We ran r2SCAN on HSE06 geometries on a defect pair of silicon replacing hafnium and the copper interstitial in monoclinic HfO$_2$ (P2$_1$/c, monoclinic) (charge +2, spin 1/2, about C1 symmetry, nucleus: Cu with 5 O at 1.91 to 2.24 Å, 1 Si at 2.52 Å and 1 Hf at 2.74 Å, part of the defect and with the most spin) and found that its spin-up minus spin-down electron count in the atom's Voronoi cell is 0.600 electrons.

When manganese replacing silicon in 3C-SiC (3C polytype, charge 0, spin 3/2, about Cs symmetry, nucleus: Mn with 4 C at 1.97 to 1.99 Å, part of the defect and with the most spin) is calculated with PBEsol on HSE06 geometries, the spin-up minus spin-down electron count in the atom's Voronoi cell is 2.576 electrons.